| Compound | System | Theory | Remark | Result |
|---|---|---|---|---|
| α-cristobalite SiO2(101) with 4.9 single silanols per nm² | Al atom (in C2H6AlO; bonded to O and C, and to 2 O of the surface) of the adsorbed product of the step O-AlMe2* + N2O → O-AlMe(OMe)* + N2 (earlier: AlMe3 monomer binds at O-H and loses Me as CH4), coverage 0.61 per nm² | r2SCAN ΔSCF on r2SCAN+rVV10 geometries | its lab check passed, but had no case like this; its calibration, in a metal, may not carry over; the product may have lower forms | Al 2p3/2 BE (vs. E_vac of the adsorbate-free surface, one-point calibration to experiment) 79.55 eV |
| pristine AlN(10-10) | surface Al atom (bonded to 4 N, and to Ga of the adsorbate; 1.0 Å below the adsorbate-free surface's top heavy atom) beside reacted GaEt3 (split into C4H10Ga (on Al and N) and C2H5 (on Al)), surface concentration Γ = 1.08 nm⁻² | HSE06 ΔSCF on r2SCAN+rVV10 geometries | its lab check passed, but had no case like this; its calibration, in a metal, may not carry over; other products may be lower | Al 2p3/2 BE (vs. E_vac of the adsorbate-free surface, one-point calibration to experiment) 77.64 eV |
| clean a-Al2O3 slab | surface Al atom (bonded to 3 O, and to 2 O of the adsorbate; 0.5 Å below the adsorbate-free surface's top heavy atom) beside reacted acetylacetone (enol) (split into C5H7O2 (on Al) and H (on O)), surface concentration Γ = 0.90 nm⁻² | r2SCAN ΔSCF on r2SCAN+rVV10 geometries | one small patch, and a learned potential made the glass; its calibration, in a metal, may not carry over; other products may be lower | Al 2p3/2 BE (vs. E_vac of the adsorbate-free surface, one-point calibration to experiment) 79.99 eV |
| (111) surface of iridium with 25% of its fcc hollows occupied by oxygen in a 2×2 superstructure | Al atom (bonded to C and 2 Cl, and to O of the surface) of intact adsorbed AlMeCl2, surface concentration Γ = 0.98 nm⁻² | RPBE ΔSCF on r2SCAN+rVV10 geometries | its lab check passed, but had no case like this; its calibration, in a metal, may not carry over; at best metastable, as a reacted form is lower | BE(Al 2p3/2) relative to the Fermi edge with single-line experimental calibration 73.43 eV |
| adsorbate-free Al (111) facet | surface Al atom (bonded to 6 Al, and to Cl and W of the adsorbate; 0.3 Å above the adsorbate-free surface's top heavy atom) beside the adsorbed product of the step WCl5 → WCl4* + Cl*, surface concentration Γ = 0.91 nm⁻² | RPBE ΔSCF on r2SCAN+rVV10 geometries | its lab check passed, but had no case like this; the product may have lower forms | BE(Al 2p3/2) relative to the Fermi edge with single-line experimental calibration 73.19 eV; Al 2p3/2 binding energy shift relative to the substrate peak 0.55 eV |
| monoclinic HfO2(-111) hydroxylated to 2.3 bridged and 2.3 terminal OH groups/nm² | Al atom (in C2H6Al; bonded to 2 C, and to 2 O of the surface) of the adsorbed product of the step O-H* + AlMe3 → O-AlMe2* + CH4, surface concentration Γ = 0.76 nm⁻² | r2SCAN ΔSCF on r2SCAN+rVV10 geometries | its lab check passed, but had no case like this; its calibration, in a metal, may not carry over; the product may have lower forms | Al 2p3/2 BE (vs. E_vac of the adsorbate-free surface, one-point calibration to experiment) 78.08 eV |
| TiN(111) with a full NH adlayer extending the nitrogen sublattice | Al atom (bonded to 3 C, and to N of the surface) of intact adsorbed AlEt3, surface concentration Γ = 1.08 nm⁻² | RPBE ΔSCF on r2SCAN+rVV10 geometries | its lab check passed, but had no case like this; an idealized termination; its calibration, in a metal, may not carry over; the hole is probably overscreened in this small cell | BE(Al 2p3/2) relative to the Fermi edge with single-line experimental calibration 72.48 eV |